DFT results

RPBE gives a Ga dangling bond back-bonded to three As atoms near the HfO2/GaAs(110) interface (1.0 Å into the GaAs from interface 1, the upper (110) face of GaAs against HfO2, total charge 0, reaction: Ga• + H2 → Ga-H + H) (remark: one path at one site in one model; not checked against measurements) a reaction energy from separated reactants to separated products of 1.73 eV.
r2SCAN+rVV10 gives an N dangling bond bonded to two Si, close to the interface of Si3N4 on polar Al0.25Ga0.75N faces (2.7 Å into the amorphous Si3N4 from interface 1, the metal face, (0001), of Al0.25Ga0.75N against Si3N4, total charge 0, reaction: N• + H2 → N-H + H) (remark: one path at one site in one model; not checked against measurements) a reaction energy from separated reactants to separated products of -0.08 eV.
DFT-HSE06 predicts that a Si dangling bond (backed by three Si) near the interface of HfSiO4 on Si(001) (0.5 Å into the Si from interface 2, the lower (001) face of Si against HfSiO4, total charge 0, reaction: Si• + HF → Si-F + H) (remark: one path at one site in one model; not checked against measurements) has a reaction energy from separated reactants to separated products of 0.29 eV.
RPBE gives a Si dangling bond (backed by two Ge and one O) near the interface of HfO2/SiO2 on Si0.75Ge0.25(001) strained to Si (0.4 Å into the Si0.75Ge0.25 from interface 4, the lower (001) face of Si0.75Ge0.25 against SiO2, total charge 0, reaction: Si• + HF → Si-F + H) (remark: one path at one site in one model; an end point may not be fully relaxed; not checked against measurements) a reaction energy from separated reactants to separated products of -0.03 eV.
r2SCAN+rVV10 predicts that a Si dangling bond with back-bonds to two Si and one Ge near the interface between SiO2 and Si0.75Ge0.25(110) pseudomorphic to Si (0.8 Å into the Si0.75Ge0.25 from interface 2, total charge 0, reaction: Si• + H2 → Si-H + H) (remark: one path at one site in one model; the same calculation in HSE06 missed its lab check) has a reaction energy from separated reactants to separated products of 1.30 eV.